According to r2SCAN+rVV10, V3IrTe8 (C2/m) has a Bader partial charge averaged over Ir sites of -0.46 e, a Bader partial charge averaged over V sites of 1.13 e and a Bader partial charge averaged over Te sites of -0.36 e.

According to r2SCAN, Mo3NaRbO10 (Pnma) has a Bader partial charge averaged over Rb sites of 0.92 e, a Bader partial charge averaged over Na sites of 0.90 e, a Bader partial charge averaged over Mo sites of 2.79 e and a Bader partial charge averaged over O sites of -1.02 e.

According to r2SCAN+rVV10, La5Se6 (C2/m) has a Bader partial charge averaged over La sites of 1.66 e and a Bader partial charge averaged over Se sites of -1.38 e.

According to r2SCAN, In2Cu4Sr (I4/mcm) has a Bader partial charge averaged over Sr sites of 1.35 e, a Bader partial charge averaged over Cu sites of -0.33 e and a Bader partial charge averaged over In sites of -0.02 e.

At the r2SCAN level, In2Ni9Zr (R-3m) shows a Bader partial charge averaged over Zr sites of 1.76 e, a Bader partial charge averaged over Ni sites of -0.32 e and a Bader partial charge averaged over In sites of 0.54 e.

At the r2SCAN level, Ba3GeO5 (I4/mcm) shows a Bader partial charge averaged over Ba sites of 1.56 e, a Bader partial charge averaged over Ge sites of 2.34 e and a Bader partial charge averaged over O sites of -1.41 e.

According to r2SCAN, Y3Mg3AuAl2 (P-62m) has a Bader partial charge averaged over Y sites of 1.50 e, a Bader partial charge averaged over Mg sites of 1.36 e, a Bader partial charge averaged over Au sites of -3.34 e and a Bader partial charge averaged over Al sites of -2.62 e.

At the r2SCAN level, Y5Rh2O12 (C2/m) shows a Bader partial charge averaged over Y sites of 2.25 e, a Bader partial charge averaged over Rh sites of 1.72 e and a Bader partial charge averaged over O sites of -1.22 e.